First-principles data

Mg2Ge2As3P (C2), interstitial Ga by the study of a defect (r2SCAN, against HSE06's band edges) -> defect formation energy at mid-gap under the most favorable growth conditions 2.89 eV, interstitial formation energy at mid-gap (elemental reference) 2.03 eV
Ag3InGa2Se6 (I-4), interstitial F by the study of a defect (r2SCAN+rVV10, against HSE06's band edges) -> defect formation energy at mid-gap under the most favorable growth conditions 0.90 eV, interstitial formation energy at mid-gap (elemental reference) -2.43 eV
Cd4ZnTe5 (R3m), K on Cd's site by the study of a defect (r2SCAN+rVV10, against HSE06's band edges, with one trapped carrier's self-interaction removed) -> defect formation energy at mid-gap under the most favorable growth conditions 1.38 eV
Ga$_{2}$Se$_{5}$ (C2/m, no. 12), nickel interstitial (Ni$_\text{i}$) by the study of a defect (r2SCAN+rVV10, against HSE06's band edges) -> defect formation energy at mid-gap under the most favorable growth conditions 1.66 eV, interstitial formation energy at mid-gap (elemental reference) 0.62 eV
InAlO3 (P63/mmc), interstitial Ni by the study of a defect (r2SCAN, against HSE06's band edges) -> defect formation energy at mid-gap under the most favorable growth conditions 2.70 eV, interstitial formation energy at mid-gap (elemental reference) 2.70 eV
Be2Si2AsP3 (C2), Ag on Be's site by the study of a defect (r2SCAN, against HSE06's band edges) -> defect formation energy at mid-gap under the most favorable growth conditions 1.54 eV, mid-gap defect formation energy minimised over sites and allowed chemical potentials 1.54 eV
Al$_{2}$SiTe (I-42d, no. 122), silicon-on-tellurium antisite defect (Si$_\text{Te}$) by the study of a defect (r2SCAN, against HSE06's band edges) -> defect formation energy at mid-gap under the most favorable growth conditions 1.48 eV
SnSe$_{5}$ (C2/m, no. 12), selenium self-interstitial (Se$_\text{i}$) by the study of a defect (r2SCAN+rVV10, against HSE06's band edges) -> defect formation energy at mid-gap under the most favorable growth conditions 0.25 eV, interstitial formation energy at mid-gap (elemental reference) 0.25 eV
alpha-copper indium diselenide, oxygen interstitial (O$_\text{i}$) by the study of a defect (r2SCAN, against HSE06's band edges) -> defect formation energy at mid-gap under the most favorable growth conditions 1.51 eV, interstitial formation energy at mid-gap (elemental reference) -0.38 eV
Ag2CdSiSe3S (Cm), N on S's site by the study of a defect (r2SCAN+rVV10, against HSE06's band edges) -> defect formation energy at mid-gap under the most favorable growth conditions 2.50 eV, mid-gap defect formation energy minimised over sites and allowed chemical potentials 2.50 eV
Ag2CdSnSeS3 (Cm), Co on Ag's site by the study of a defect (r2SCAN+rVV10, against HSE06's band edges) -> defect formation energy at mid-gap under the most favorable growth conditions 0.48 eV
CsTlF$_{4}$ (Pbcm, no. 57), mercury atom occupying a thallium lattice site (Hg$_\text{Tl}$) by the study of a defect (r2SCAN, against HSE06's band edges, with one trapped carrier's self-interaction removed) -> defect formation energy at mid-gap under the most favorable growth conditions 0.21 eV
HgCd2Te3 (Cc), interstitial Zn by the study of a defect (r2SCAN+rVV10, against HSE06's band edges) -> defect formation energy at mid-gap under the most favorable growth conditions 1.33 eV, interstitial formation energy at mid-gap (elemental reference) 0.58 eV
Ag$_{2}$CdSiS$_{4}$ (I-42m, no. 121), copper atom occupying a silver lattice site (Cu$_\text{Ag}$) by the study of a defect (r2SCAN, against HSE06's band edges, with one trapped carrier's self-interaction removed) -> defect formation energy at mid-gap under the most favorable growth conditions 0.16 eV
zircon scandium vanadate, iron atom occupying a vanadium lattice site (Fe$_\text{V}$) by the study of a defect (r2SCAN, against HSE06's band edges) -> defect formation energy at mid-gap under the most favorable growth conditions 2.10 eV
Cd$_{4}$ZnS$_{5}$ (R3m, no. 160), sodium atom occupying a cadmium lattice site (Na$_\text{Cd}$) by the study of a defect (r2SCAN, against HSE06's band edges, with one trapped carrier's self-interaction removed) -> defect formation energy at mid-gap under the most favorable growth conditions 0.63 eV